r2SCAN on HSE06 geometries gives Cl on C's site next to vanadium (V, which isn't a vacancy) on Si's site in 4H-SiC in P63mc (4H polytype, charge 0, spin 1, on the quasi-cubic site of C and the quasi-cubic site of Si, about Cs symmetry, nucleus: Si with 4 C at 1.84 to 1.90 Å, 3.16 Å from the atom with the most spin, mean of 4 alike) (remark: the isotropic part lacks core polarization) a ²⁹Si a_iso of -7.11 MHz and a b(²⁹Si) (A∥ = a + 2b) of -0.56 MHz. HSE06 predicts that an H interstitial defect near the Si3N4–GaN(1-100) interface (1.3 Å into the amorphous Si3N4 from interface 2, bonded to 1 N at charge +1, bonded to 1 Si at charge -1, Fermi level at the VBM of GaN, against H2 molecules) (remark: one site in one model; its depth differs with its charge; not checked against measurements) has a formation energy, charge state +1 of -3.30 eV. PBEsol ΔSCF on r2SCAN+rVV10 geometries gives a surface Ta atom (bonded to 10 Ta, and to O of the adsorbate; 0.1 Å above the adsorbate-free surface's top heavy atom) beside reacted AlMe2(OiPr) (split into C5H12AlO (on Ta) and H (on Ta)) on bare Ta(110) (coverage 0.81 per nm²) (remark: its lab check passed, but had no case like this; other products may be lower) a binding energy of the Ta 4f7/2 photoemission line (zero at the Fermi level, calibrated using one measured line) of 22.08 eV and a binding energy offset of the tantalum 4f7/2 photoemission peak from the substrate's own peak of 0.52 eV. G0W0@ωB97X-D3(BJ)//ωB97X-D3(BJ) predicts that gaseous pyridine has an E_B of occupied level 1 (numbered from the HOMO, degenerate levels grouped) of 9.7 eV, an E_B of occupied level 2 (numbered from the HOMO, degenerate levels grouped) of 9.9 eV, an E_B of occupied level 3 (numbered from the HOMO, degenerate levels grouped) of 10.5 eV, an E_B of occupied level 4 (numbered from the HOMO, degenerate levels grouped) of 13.1 eV, an E_B of occupied level 5 (numbered from the HOMO, degenerate levels grouped) of 13.7 eV and an E_B of occupied level 6 (numbered from the HOMO, degenerate levels grouped) of 14.2 eV.